With r²SCAN, we obtain for Co_Fe in MnFe2Pt2Ni5 (space group C2/m, no. 12) (1 in 6) an average DOS within approximately ±0.4 eV of the Fermi level of 0.627 states/eV per atom, a spin polarization ratio near the Fermi energy of -48.00 %, a total magnetization of the cell of 41.36 μ_B and a max. atomic spin moment ms of 3.632 μ_B. With PBEsol, we obtain for V_Ti^{×} in Ti2MnIr2CoAl2 (space group P-4m2, no. 115) (32-atom cell) an average DOS within approximately ±0.4 eV of the Fermi level of 0.528 states/eV per atom, a spin polarization ratio near the Fermi energy of -31.63 %, a total magnetization of the cell of 3.643 μ_B and a max. atomic spin moment ms of 2.332 μ_B. With OFR2, we obtain for Pd_Ni (next to 12 Ni) in CoNi7 (space group Fm-3m, no. 225) (1 in 28) an average DOS within approximately ±0.4 eV of the Fermi level of 1.291 states/eV per atom, a spin polarization ratio near the Fermi energy of -71.99 %, a total magnetization of the cell of 25.12 μ_B and a max. atomic spin moment ms of 1.779 μ_B. Calculations on V_Y^{×} in YPt4GaAl2 (space group R-3m, no. 166) (32-atom cell) with r2SCAN+D3(BJ)-ATM yield an average DOS within approximately ±0.4 eV of the Fermi level of 0.314 states/eV per atom. With vdW-DF2, we obtain for Pd5AgZn4 (space group P4/mmm, no. 123) an average DOS within approximately ±0.4 eV of the Fermi level of 0.261 states/eV per atom. Calculations on Cd substituting for V in AgNi2VS4 (space group P-42m) (1 in 4) with PBEsol yield an average DOS within approximately ±0.4 eV of the Fermi level of 0.798 states/eV per atom, a total magnetization of the cell of 0.000 μ_B and a max. atomic spin moment ms of 0.000 μ_B. With r2SCAN+SOC, we obtain for ZrMoGe (space group Pnma, no. 62) an average DOS within approximately ±0.4 eV of the Fermi level of 0.439 states/eV per atom. Calculations on Te_i^{×} in ZrTaSe2Te2 (space group P-3m1, no. 164) (24-atom cell) with HISS yield an average DOS within approximately ±0.4 eV of the Fermi level of 0.295 states/eV per atom. With PBEsol, we obtain for TaNiSi (space group F-43m, no. 216) an average DOS within approximately ±0.4 eV of the Fermi level of 0.751 states/eV per atom. With PBEsol, we obtain for V_Cr^{×} in CrFe2GaC (space group P4/mmm, no. 123) (30-atom cell) an average DOS within approximately ±0.4 eV of the Fermi level of 0.894 states/eV per atom, a spin polarization ratio near the Fermi energy of -17.53 %, a total magnetization of the cell of 16.84 μ_B and a max. atomic spin moment ms of 1.383 μ_B. Calculations on a neutral Ir vacancy in Cr5Ir (space group P4/mmm) (24-atom cell) with PBEsol (remark: doubtful) yield an average DOS within approximately ±0.4 eV of the Fermi level of 1.020 states/eV per atom, a spin polarization ratio near the Fermi energy of 10.38 %, a total magnetization of the cell of 3.342 μ_B and a max. atomic spin moment ms of 0.610 μ_B. With HSE06+D3(BJ), we obtain for Cl substituting for S (site 3 of 4) in NbWS2Se2 (space group Cm) (1 in 8) (remark: doubtful: the average over energy may be far from the value at the Fermi level itself, and can even change the other way) an average DOS within approximately ±0.4 eV of the Fermi level of 0.256 states/eV per atom.